Calculated properties

HSE06 gives KInO2 (P63/mmc) ((11-20) in-plane biaxial strain of +2%, no out-of-plane cell relaxation) a calculated Eg^dir of 3.536 eV, a strain energy per atom of 7.811 meV atom⁻¹ and an avg. in-plane stress (+ = tension) of 4.111 GPa. PBEsol gives Ag2SiS3 (Cc) an a of 6.553 Å, a lattice parameter b of 12.05 Å, a c of 6.446 Å, a mass per unit volume of 4.603 g/cc, an average nearest-neighbor distance ⟨dNN⟩ of 2.235 Å and a β angle of the conventional unit cell of 105.3 degrees. Experiment gives Ag2SiS3 (monoclinic, P21/c) a density of 4.3988 g/cm³ (calculated from X-ray cell). r2SCAN+D4 gives Ba2CdIn (Fm-3m) an electronic density of states near the Fermi level (within about 0.2 eV) of 0.796 states/eV per atom and a mean Fermi velocity ⟨vF⟩ of 4.589 10⁵ m/s. HSE06 predicts that Ca2LaO3 (P-3m1) has a calculated band gap of 0.0 eV. PBEsol gives MgCd3S4 (Pmm2) (remark: without LO-TO splitting) a top zone-centre optical mode of 339 1/cm. MACE-MPA-0 (machine-learned potential) gives PtCuAl4 (R-3m) an isotropic shear modulus μ (Hill approximation) of 43.01 GPa, a VRH Young's modulus of 113.3 GPa, a second-order elastic constant C11 of 159.3 GPa, a second-order elastic constant C12 of 73.71 GPa, a second-order elastic constant C13 of 70.96 GPa and a second-order elastic constant C33 of 180.9 GPa. PET-OMAD-S (machine-learned potential) gives Mg6Ir2Au (P-3m1) a second-order elastic constant C44 of 18.33 GPa, a VRH Poisson's ratio of 0.347, a polycrystalline P-wave velocity of 3.846 km/s, a transverse sound velocity vt of the polycrystalline aggregate of 1.860 km/s and a Debye temperature from elastic constants of 242.8 K. HSE06+D3(BJ) gives In6Te3SeS2 (P1) a V/N of 27 Å³ per atom.